Calculated properties

| Compound | Space group | System | Functional | Remark | Result |
|---|---|---|---|---|---|
| hydroxylated monoclinic-phase HfO<sub>2</sub> (-111), OH site density 2.3 per nm² terminal plus 2.3 per nm² bridging | - | reaction O-H* + Zr(NMe2)4 → O-Zr(NMe2)3* + HNMe2 (first ligand exchange), A = 1.31 nm² per surface cell | rev-vdW-DF2//r²SCAN+rVV10 | r2SCAN+rVV10 missed its lab check on barriers | activation barrier (from the adsorbed state) 0.03 eV; transition-state energy (relative to the separated reactants) -2.48 eV; reverse barrier (from the adsorbed products) 0.36 eV |
| Ag in place of one Ru atom 4.6 Å below the Ru(10-10) surface | - | - | BEEF-vdW on rescaled rev-vdW-DF2 geometries | the same calculation in rev-vdW-DF2 missed its lab check on pure metals | substitution energy (Ag taken from solid Ag, Ru returned to solid Ru) 1.82 eV |
| reaction Ir(acac)3(g) + 9/2 Zn(C2H5)2(g) → Ir(s) + 9/2 Zn(g) + 27/2 C2H4(g) + 6 CO(g) + 6 H2(g) | - | acac: acetylacetonate | ωB97M-V with measured sublimation enthalpies | this method missed its lab check | reaction enthalpy at 298 K 16.07 eV |
| gaseous GeH3(OiPr)⁻ | - | doublet, anion of: isopropoxygermane | ωB97X-D3(BJ) | the ion is at best metastable | Hirshfeld charge on the Ge atom -0.04 e; least positive Hirshfeld charge on one lone H on the central Ge -0.19 e; most positive Hirshfeld charge on one lone H on the central Ge -0.13 e; Hirshfeld charge on the isopropoxo ligand -0.50 e; Hirshfeld spin population on the Ge atom 0.58; lowest Hirshfeld spin population on one lone H on the central Ge 0.01 |
| W<sub>2</sub>OsB<sub>2</sub> | Pnnm | at the r2SCAN equilibrium geometry, lattice constants ordered c < a < b | LAK | - | ballistic conductance per area (across the (001) plane) 0.640 ×10¹⁵ S/m²; ballistic conductance per area (across the (100) plane) 0.441 ×10¹⁵ S/m²; ballistic conductance per area (across the (010) plane) 0.514 ×10¹⁵ S/m²; ballistic conductance per area (across the (110) plane) 0.473 ×10¹⁵ S/m²; ballistic conductance per area (across the (101) plane) 0.606 ×10¹⁵ S/m²; ballistic conductance per area (across the (011) plane) 0.630 ×10¹⁵ S/m² |
| amorphous In-Ga oxide (In:Ga = 2:1) | - | In atom (bonded to 5 O; to 6 O without the defect; 2.71 Å from the defect) at an O vacancy (charge +2; the missing O was bonded to 3 In and 1 Ga; nearest metals In at 2.1 Å, Ga at 2.1 Å, In at 2.4 Å, In at 2.7 Å and Ga at 3.1 Å) | LAK on r²SCAN geometries | such values missed their lab check, which had only other elements; a learned potential made the glass | quadrupole coupling C_Q of ¹¹⁵In 245 MHz |
| decomposition of surface-bound ZnI<sub>2</sub> to surface-bound ZnI and iodine adatom on Mo(110) | - | - | RPBE//rev-vdW-DF2 | the barrier may be far too high, as the path may not begin at the reactant's lowest pose; the path may not begin at the reactant's pose; no saddle, as the path falls straight to the products | energy of the proposed path's top relative to the gas-phase reactant -1.97 eV |
| clean (0001)-oriented α-Al<sub>2</sub>O<sub>3</sub> surface | - | Si atom (bonded to H and 3 N) of intact adsorbed SiH(NMe2)3, adsorbed at an areal density of 0.73/nm² | HSE06 ΔSCF on r²SCAN+rVV10 geometries | not checked against measurements | core-level Si 2p3/2 binding-energy shift (relative to Si bonded to H and 3 N in gaseous SiH(NMe2)3) 1.86 eV |
| Si(100)-(2×1), with one F on each dimer atom | - | In atom (in C2H6In; bonded to 2 C, and to F of the surface) of reacted InMe3 (split into C2H6FIn (with F from the slab, with no bond to the surface) and CH3 (on Si)), coverage 0.85 per nm² | HSE06 ΔSCF on r²SCAN+rVV10 geometries | its lab check passed, but had no case like this; its calibration, in a metal, may not carry over; other products may be lower | core-level In 3d5/2 binding energy (from the vacuum level of the adsorbate-free surface, calibrated to one measured line) 451.21 eV |
| gas-phase reaction Cu(P(CH3)3)Cp → CuCp + P(CH3)3 | - | - | RPBE//PBE0-D3(BJ) | not checked against measurements | reaction enthalpy at 298 K 201.8 kJ/mol |
| unsupported 5-cation-layer ZrO<sub>2</sub> (110) slab cleaved from the cubic Fm-3m phase | - | symmetry-restricted, without adsorbates | r²SCAN+rVV10 | this method missed its lab check; keeps its phase only while its symmetry is held | change from the bulk in the spacing between cation layers 1 and 2 (counted from the surface, mean of both faces) -19.3 %; change from the bulk in the spacing between cation layers 2 and 3 (counted from the surface, mean of both faces) 7.7 % |
| AlN(0001) fully covered by NH<sub>2</sub> and NH<sub>3</sub> in a 3:1 ratio, one per top Al site | - | reaction N-H* + SiMe3(NMe2) → N-SiMe3* + HNMe2 (SiMe3(NMe2) = (dimethylamino)trimethylsilane), A = 1.00 nm² per cell | rev-vdW-DF2//r²SCAN+rVV10 | r2SCAN+rVV10 missed its lab check on barriers; a lower path may exist; the polar slab has an unscreened field | activation barrier (from the adsorbed state) 2.61 eV; transition-state energy (relative to the separated reactants) 2.06 eV |
| a-InGaZnO<sub>4</sub> (cooling rate 270 K/ps) | - | O atom (bonded to 1 In and 2 Ga; 3.05 Å from the defect) at an O vacancy holding one H (charge -1; as H on metal; the missing O was bonded to 1 In, 1 Ga and 2 Zn; nearest metals Zn at 1.8 Å, In at 2.0 Å, Ga at 2.2 Å, Zn at 2.3 Å and In at 3.4 Å) | r²SCAN | not checked against measurements; a learned potential made the glass; it may ionize in a larger cell; metals trap two of the electrons, and in HSE06 such forms are almost never as stable as charge +1; includes a lasting rearrangement of the glass; without the cell's charged background, about 0.2 eV higher per unit of positive charge; with the core hole its sign may differ | initial-state O 1s binding-energy shift (relative to its element's mean in the defect-free film) 0.46 eV; initial-state O 1s binding-energy shift (relative to the same atom without the defect) -0.15 eV |
| P42/nmc-phase Hf<sub>0.5</sub>Zr<sub>0.5</sub>O<sub>2</sub> whose cation sites are 6.25% Y and whose anion sites are 3.12% F | - | zero external stress, random alloy modelled by one Hf<sub>15</sub>Zr<sub>15</sub>Y<sub>2</sub>O<sub>62</sub>F<sub>2</sub> SQS | r²SCAN+rVV10 | - | density 8.096 g/cm³; effective polar phonon frequency 197 cm-1 |
| wurtzite GaN | - | Ti in an interstitial position, charge +1, spin 3/2, about C3v symmetry, nucleus: Ga with 4 N at 1.84 to 2.05 Å and 1 Ti at 2.34 Å, 2.34 Å from the atom with the most spin, mean of 3 alike | r²SCAN on HSE06 geometries | the ground state is unsure | quadrupole coupling eQVzz/h of ⁶⁹Ga -56.8 MHz; net spin on the atom (in its Voronoi cell) 0.058 electrons |
| Cu | Fm-3m | adsorbed atomic S on the (111) surface, unreconstructed, with the B step (close-packed, with a triangular microfacet), on the vicinal (332) surface with terraces 11.7 Å wide, one S per 7.6 Å of step, with S at the step, bonded to 1 Cu of the step's edge, 1 Cu of the terrace and 2 Cu of the step's foot | GGA-PBEsol | - | height above the unrelaxed step edge -0.25 Å; offset from the unrelaxed step edge towards the lower terrace 1.90 Å; shortest S-Cu distance 2.15 Å |
| w-ZnO:Ca with Ca at 4.17% of cation sites | - | fully relaxed, single Zn<sub>46</sub>Ca<sub>2</sub>O<sub>48</sub> SQS, single domain | LDA | not checked against measurements | elastic constant C11 215 GPa; elastic constant C12 136 GPa; elastic constant C13 123 GPa; elastic constant C33 221 GPa; elastic constant C44 37 GPa |
| Σ3 (112)[1-10] symmetric tilt grain boundary in CsCl-type RhAl with interstitial B | - | solute concentration at the boundary of 1 atom/0.87 nm² | RPBE | not checked against measurements | Rice-Wang change in the work of separation per solute atom (negative if embrittling) (solute at its most stable site on either fracture surface) -1.32 eV |
| the aqueous cleavage of the Si-O bond of SiH2(OH)-OSiH3 (a cluster model of hydrogen silsesquioxane) by water | - | 3 further explicit waters, in pure water, associative path | ωB97M-V/C-PCM//B3LYP-D4 | this method missed its lab check; the change with temperature is unreliable | log10 of the Eyring rate per bond in s⁻¹ (80 °C, in pure water) -2.1; log10 of the Eyring rate per bond in s⁻¹ (160 °C, in pure water) -1.1 |
| HBr/NbSi<sub>2</sub>(10-12) (Si-terminated) | - | - | detailed balance with unit sticking on rev-vdW-DF2 | this method missed its lab check on binding energies | log10 of the desorption rate constant in s⁻¹ (200 °C) 11.9; log10 of the desorption rate constant in s⁻¹ (300 °C) 12.3; log10 of the desorption rate constant in s⁻¹ (400 °C) 12.5 |
| gaseous TaF3(OH) | - | name: trifluoro(hydroxo)tantalum | binary-encounter-Bethe (BEB) theory on Hartree-Fock orbitals with an ωB97M-V threshold | not checked against measurements; Hartree-Fock's electronic state may differ from DFT's | electron-impact ionization rate coefficient (Maxwellian electrons, kT = 2 eV) 1.3e-16 m³/s; electron-impact ionization rate coefficient (Maxwellian electrons, kT = 3 eV) 9e-16 m³/s; electron-impact ionization rate coefficient (Maxwellian electrons, kT = 5 eV) 6e-15 m³/s; electron-impact ionization rate coefficient (Maxwellian electrons, kT = 10 eV) 3.8e-14 m³/s |
| pair of neutral H and Mo atoms in vacuum | - | pair energy minus the sum of the isolated-atom energies, lowest state found | scalar-relativistic LDA | not checked against measurements | interaction energy (0.6 Å apart) 62.73 eV; interaction energy (0.7 Å apart) 36.26 eV; interaction energy (0.8 Å apart) 21.12 eV; interaction energy (0.9 Å apart) 12.03 eV; interaction energy (1 Å apart) 6.346 eV; interaction energy (1.1 Å apart) 2.704 eV |
| amorphous In-Ga-Zn oxide (In:Ga:Zn = 5:1:6) | - | In atom (neighbours O at 2.03, 2.04, 2.14, 2.26 and 2.33 Å; nearest metal Zn at 2.93 Å; 2.46 Å from the defect) at an O vacancy holding one H (charge 0; as H on metal; the missing O was bonded to 3 In and 1 Zn; nearest metals Zn at 1.9 Å, In at 2.5 Å, Zn at 2.6 Å, In at 2.6 Å and In at 2.8 Å) | HSE06 on r²SCAN geometries | not checked against measurements; a learned potential made the glass; the structure isn't a minimum in HSE06; it may ionize in a larger cell; this method's Ga and In couplings were 30 to 70% too small in two measured radicals; the isotropic part lacks core polarization; this form is never the stable one in HSE06 | isotropic ¹¹⁵In hyperfine coupling 226 MHz; principal ¹¹⁵In hyperfine value (smallest in size) 221 MHz; principal ¹¹⁵In hyperfine value (middle in size) 222 MHz; principal ¹¹⁵In hyperfine value (largest in size) 234 MHz |
| reaction Ti(CH3C(CH2)CH3)(N(CH3)2)2Cl* → Ti(N(CH3)2)2Cl* + CH3C(CH2)CH3* on Al-terminated Al3Ti(110) | - | - | RPBE//rev-vdW-DF2 | - | activation barrier from the adsorbed reactant 0.28 eV |